compound, space group, case, experiment, method, remark, result
GaAl2P2As, Cm, -, -, MACE-MPA-0 (machine-learned potential), -, energy of formation -0.52 eV/atom
Cs1 K2 Rb1 Se6, No. 8, -, -, GGA-PBEsol, -, hole mass (harmonic mean over directions) 1.363 m_e; energy of mixing from RbKSe3 and CsKSe3 in the P1 structure -3.837 meV/atom
Ge1 O8 Si2 Sn1, No. 71, "Sb_Sn defect, 1 in every 4 substituted", -, DFT-LDA, doubtful: it includes the strain energy of another functional's geometry, substitution energy 2.84 eV
Ge5 Si1 Sn2, No. 156, "Sb_Sn defect (next to 3 Ge and 1 Si), 1 in every 8 substituted", -, GGA-PBEsol, -, lattice constant a 4.155 Å; lattice constant c 13.59 Å; mean distance from the doped site to its 4 nearest neighbours 2.637 Å; change in volume per atom 0.421 %
Au3 Nb1 Se4, No. 215, -, -, PW91, doubtful: it includes the strain energy of another functional's geometry, energy of formation -0.37 eV/atom
As4 In7 Sb3, No. 1, -, -, r²SCAN, -, lattice constant a 6.313 Å; lattice constant b 7.707 Å; lattice constant c 9.972 Å
Si2 Sn1 (112̄0), No. 156, "film thickness: 4.1 Å, termination: H", -, HSE06@PBE, -, calculated band gap 2.68 eV
B1 Ga2 Ti6, No. 189, -, -, PET-OMAD-S (machine-learned potential), -, volume 14.9 Å³/atom
S3 Se1 Sn2, No. 164, "2D form, 3-layer slab", -, RPBE+D3, -, ionization energy 6.34 eV
zirconia (001), No. 62, film 14.5 angstroms in thickness, bulk ZrO2 (phase not stated): band gap = 5.8 eV, GGA-PBEsol, -, calculated band gap 3.83 eV
CoPtNi, I4mm, "neutral Pt-on-Co antisite, 27-atom cell", -, GGA-PBEsol, -, density of states within about 0.4 eV of the Fermi level 1.181 states/eV per atom; spin polarisation near the Fermi level -54.54 %; net spin moment of the cell 23.86 μB; largest spin moment on one atom 1.835 μB
Ge1 Si3 Sn2, No. 8, -, -, PET-OMat-S (machine-learned potential), -, energy of formation 0.11 eV/atom
C4 Ti3 W1 (112̄0), No. 166, film 7.7 angstroms in thickness, -, GGA-PBE, -, work function 4.02 eV
niobium monosulfide, No. 187, -, "a = 3.32, c = 3.23 Å (WC type, S-poor, in equilibrium with Nb, X-ray powder diffraction)", r²SCAN, -, lattice constant a 3.298 Å; lattice constant c 3.312 Å; density 6.653 g/cm³; mean distance to the nearest neighbour 2.523 Å; shortest distance between two atoms 2.523 Å
Sn5Ge3Si2, Cm, "In substituting for Sn (next to 4 Sn), 1 in 15", -, r²SCAN, -, substitution energy 0.07 eV
Ga5 In1 Te6, No. 8, "2D form, 1L", -, HSE06@PBE, -, electron affinity 3.27 eV
Co1 P2 Pt1 W2 (100), No. 31, film 7.9 angstroms in thickness, -, GGA-PBEsol, doubtful: it includes the strain energy of another functional's geometry, surface energy 2.27 J/m2
Ag1 In1 Te2 (100), No. 113, film 7.3 angstroms in thickness, -, GGA-PBE, -, surface energy 0.00 J/m2
Al1 Ga3 In2 P6, No. 5, -, -, GFN1-xTB (tight binding), -, bulk modulus 72 GPa
Co1 Mn1 Ni1 Pt1, No. 74, -, -, r²SCAN, -, net moment 1.60 μB/atom
Cl1 Ni3 P1 Sn2, No. 160, -, -, GGA-PBEsol, -, density of states within about 0.4 eV of the Fermi level 0.499 states/eV per atom
Mg3 O5 Zn2, No. 166, "Ga_Zn defect, 1 in every 8 substituted", -, PBE+D3(BJ), doubtful: it includes the strain energy of another functional's geometry, substitution energy 1.13 eV
Co1 Fe3, No. 51, -, -, GGA-PBEsol, doubtful, density of states within about 0.4 eV of the Fermi level 0.758 states/eV per atom
Bi1 Ca4 O1 P1, No. 107, "Pᵢ× defect, vs. pure elements, 35 atoms/cell", -, vdW-DF-cx, doubtful: it includes the strain energy of another functional's geometry, defect formation energy 0.81 eV